When orthorhombic Sr2Ni4Ga3 (Cmce, orthorhombic) is calculated with r²SCAN, the density of electronic states at ε_F is 0.52 per eV per atom.

When tetragonal Tl-2234 (I4/mmm, tetragonal) is calculated with r²SCAN, the ratio of bulk to shear moduli (K/G) is 1.86, the longitudinal speed of sound is 5.28 km s⁻¹, the shear-wave speed c_s is 2.95 km s⁻¹, the mean sound speed is 3.29 km s⁻¹, the Debye temperature T_D is 409 K and the amorphous limit of the lattice thermal conductivity is 1.1 W/m·K.

We ran r2SCAN+rVV10 on triclinic C12H20Cl8N2Ni3O2 (P-1, triclinic) and found that its formation enthalpy is -0.48 eV per atom.

When hexagonal Ce5NiPb3 (P6_3/mcm, hexagonal) is calculated with r²SCAN, the maximum ρλ over the transport axes is 82.4 ×10⁻¹⁶ Ω m² and the current spin polarisation P is 36 %.

We ran r²SCAN on orthorhombic Pd3Cu5 (Cmmm, orthorhombic) and found that its C_abs/V of a small sphere in water (400–700 nm) is 20 μm²/μm³ and its C_abs/V of a small sphere in water (700–1350 nm) is 5.3 μm²/μm³.

We ran r2SCAN+rVV10 on triclinic CsRuHBr6 (P-1, triclinic) and found that its electron effective mass along a direction 13° from [01−1] is 30 m0 and its electron effective mass along a direction 20° from [1−1−1] is 35 m0.

We ran r²SCAN on hexagonal SrLaPd2P2 (P6_3/mmc, hexagonal) and found that its average QTAIM charge of Sr is 1.44 e, its average QTAIM charge of La is 1.69 e, its average QTAIM charge of Pd is -0.58 e and its average QTAIM charge of P is -0.99 e.

We ran r²SCAN on orthorhombic MnFeAl12 (Amm2, orthorhombic) and found that its maximum ρλ over the transport axes is 58.4 ×10⁻¹⁶ Ω m².

We ran r2SCAN+U on tetragonal MnCrTiO6 (P4_2nm, tetragonal) and found that its μ_0M_s is 0.66 T.

When orthorhombic TlCuThSe3 (Cmcm, orthorhombic) is calculated with r2SCAN+rVV10, the Tl 6s PDOS per atom integrated over occupied states is 1.9, the occupied Tl 6s band centre relative to the VBM is -4.44 eV, the Tl 6p PDOS per atom integrated over occupied states is 0.9, the Cu 3d PDOS per atom integrated over occupied states is 9.7, the occupied Cu 3d band centre relative to the VBM is -1.76 eV and the Th 6d PDOS per atom integrated over occupied states is 2.4.

We ran r²SCAN on tetragonal Hf5PdZn4 (P4/mmm, tetragonal) and found that its density of electronic states at ε_F is 0.43 per eV per atom.

We ran r2SCAN+rVV10 shifted to the HSE06 gap on trigonal FrKNaSb (P-3m1, trigonal) and found that its n_∞ is 2.66, its high-frequency relative permittivity is 7.06, its refractive index at 589 nm is 2.93, its static electronic birefringence is 0.074, its birefringence value (Δn) at λ = 589 nm is 0.131 and its energy at which direct absorption first reaches 1 per micrometre is 1.01 eV.